Calculated properties

Zn at the Σ13 (510)[001] symmetric tilt grain boundary in fcc Cu, one solute atom per 0.98 nm²
functional: r²SCAN
remark: not checked against measurements
free-surface segregation energy, ΔE_seg^FS, relative to substitutional solute in bulk Cu, with the solute where cleavage leaves it (negative = segregation favored): -0.27 eV